{"formula": "Ca2SbF", "sg": "R-3m", "xc": "LDA", "remark": "doubtful", "hole mass (harmonic mean over directions) [m_e]": 0.468}
{"formula": "In₂O₃", "sg": "R3̄, #148", "case": "+1.8% shear strain between [0001] and [11-20]", "xc": "BLYP+D3(BJ)", "remark": "doubtful", "hole mass (harmonic mean over directions) [m_e]": 2.352}
{"formula": "cubic F₂Sr", "sg": "Fm3̄m, #225", "xc": "LDA", "remark": "doubtful", "hole mass (harmonic mean over directions) [m_e]": 2.024}
{"formula": "Au₂Br₃K", "sg": "Cmcm, #63", "xc": "PBE", "hole mass (harmonic mean over directions) [m_e]": 0.895}
{"formula": "Al₃O₆Sc", "sg": "Pm, #6", "case": "on the lattice of GaAl3O6", "xc": "mBJ", "remark": "doubtful", "hole mass (harmonic mean over directions) [m_e]": 2.788}
{"formula": "O₁₀P₄SbTa", "sg": "Pc, #7", "case": "-0.5% biaxial strain in the (010) plane", "xc": "PBE", "remark": "doubtful", "hole mass (harmonic mean over directions) [m_e]": 1.674}
{"formula": "NaCO2", "sg": "P21/c", "case": "+1% uniaxial strain along [010]", "xc": "WC", "remark": "doubtful", "hole mass (harmonic mean over directions) [m_e]": 5.715}
{"formula": "Sr2HfSnO6", "sg": "Fm-3m", "case": "at 2 GPa", "xc": "r2SCAN", "hole mass (harmonic mean over directions) [m_e]": 1.177}
{"formula": "GeN₄SiSn", "sg": "Pm, #6", "case": "+1% biaxial strain in the (001) plane", "xc": "PBE", "remark": "doubtful", "hole mass (harmonic mean over directions) [m_e]": 1.949}
{"formula": "ordered ScIn₀.₅Ga₀.₅O₃", "sg": "P6̄m2, #187", "xc": "rSCAN", "hole mass (harmonic mean over directions) [m_e]": 1.287}
{"formula": "HgO₂Pt", "sg": "P2₁/c, #14", "xc": "PBE", "hole mass (harmonic mean over directions) [m_e]": 0.862}
{"formula": "Mo2SeTe3", "sg": "P3m1", "case": "+1.5% biaxial strain in the (0001) plane, other dimensions held", "xc": "PBE+D3(BJ)", "hole mass (harmonic mean over directions) [m_e]": 1.321, "energy relative to the unstrained cell [meV/atom]": 5.308, "mean in-plane stress, positive in tension [GPa]": 2.514}
{"formula": "InB5N6", "sg": "P-62m", "case": "at 6 GPa", "xc": "GFN1-xTB (tight binding)", "remark": "doubtful", "hole mass (harmonic mean over directions) [m_e]": 1.162}
{"formula": "Zn5S4Se", "sg": "Cm", "xc": "PBEsol", "hole mass (harmonic mean over directions) [m_e]": 0.351}
{"formula": "MnS", "sg": "Cmc21", "xc": "PBEsol", "remark": "doubtful", "hole mass (harmonic mean over directions) [m_e]": 1.192}
{"formula": "Ga3NSe3", "sg": "P-62m", "xc": "PBE+D3(BJ)", "hole mass (harmonic mean over directions) [m_e]": 1.843}
{"formula": "GeN₄Si₂", "sg": "Cc, #9", "case": "-3% uniaxial strain along [001], other dimensions held", "xc": "PBE+D3(BJ)", "remark": "doubtful", "hole mass (harmonic mean over directions) [m_e]": 1.216}
{"formula": "O₉Pb₃Ti₂Zr", "sg": "P4mm, #99", "case": "+2% biaxial strain in the (001) plane, other dimensions held", "xc": "PBE", "hole mass (harmonic mean over directions) [m_e]": 0.563}
{"formula": "O₄PbTi", "sg": "Cmmm, #65", "xc": "LDA", "hole mass (harmonic mean over directions) [m_e]": 1.711}
{"formula": "Ba₃O₉Ti₂Zr", "sg": "Cmmm, #65", "case": "+1.6% uniaxial strain along [100]", "xc": "PBE", "hole mass (harmonic mean over directions) [m_e]": 1.335, "energy relative to the unstrained cell [meV/atom]": 2.574, "uniaxial stress, positive in tension [GPa]": 3.901}
{"formula": "Ge₃N₈Zr₃", "sg": "Imm2, #44", "case": "-1% uniaxial strain along [001]", "xc": "PBE", "remark": "doubtful", "hole mass (harmonic mean over directions) [m_e]": 2.874}
{"formula": "CsSrCl3", "sg": "Cmcm", "case": "+1.5% biaxial strain in the (100) plane", "xc": "PBEsol", "hole mass (harmonic mean over directions) [m_e]": 1.766, "energy relative to the unstrained cell [meV/atom]": 1.140, "mean in-plane stress, positive in tension [GPa]": 0.646}
{"formula": "ordered Sc₀.₅In₀.₅N", "sg": "C2/m, #12", "xc": "PBEsol", "hole mass (harmonic mean over directions) [m_e]": 0.519}
{"formula": "ordered W₀.₅Mo₀.₅S₁.₅Te₀.₅", "sg": "P3m1, #156", "xc": "LDA", "hole mass (harmonic mean over directions) [m_e]": 0.828}
{"formula": "ordered Ga₁.₅Al₀.₅O₃", "sg": "R3, #146", "case": "+1.5% biaxial strain in the (0001) plane", "xc": "PBE", "hole mass (harmonic mean over directions) [m_e]": 1.727, "energy relative to the unstrained cell [meV/atom]": 5.818, "mean in-plane stress, positive in tension [GPa]": 6.552}
{"formula": "Mg5ZnO6", "sg": "Cm", "xc": "PBEsol", "hole mass (harmonic mean over directions) [m_e]": 2.496}
{"formula": "BiInSe₂Te", "sg": "R3m, #160", "xc": "r²SCAN+D3(BJ)", "hole mass (harmonic mean over directions) [m_e]": 0.465}
{"formula": "MoSSe", "sg": "P3m1, #156", "case": "+1.5% biaxial strain in the (0001) plane, other dimensions held", "xc": "GFN1-xTB (tight binding)", "remark": "doubtful: it relaxed to a cell whose proportions differ from the given one's by over 8%", "hole mass (harmonic mean over directions) [m_e]": 1.457, "energy relative to the unstrained cell [meV/atom]": 4.511, "mean in-plane stress, positive in tension [GPa]": 2.470}
{"formula": "MgZnO2", "sg": "P3m1", "case": "+1.6% uniaxial strain along [0001]", "xc": "PBE", "hole mass (harmonic mean over directions) [m_e]": 0.970, "energy relative to the unstrained cell [meV/atom]": 1.128, "uniaxial stress, positive in tension [GPa]": 2.030}
{"formula": "LiCd5O3F5", "sg": "R3m", "case": "-1% biaxial strain in the (0001) plane", "xc": "PBEsol", "remark": "doubtful", "hole mass (harmonic mean over directions) [m_e]": 1.743}
{"formula": "Bi₄GeTe₇", "sg": "P3̄m1, #164", "xc": "LDA", "hole mass (harmonic mean over directions) [m_e]": 0.079}
{"formula": "SbSBr", "sg": "Pnma", "case": "+2% biaxial strain in the (010) plane, other dimensions held", "xc": "PBE+D3", "hole mass (harmonic mean over directions) [m_e]": 0.770}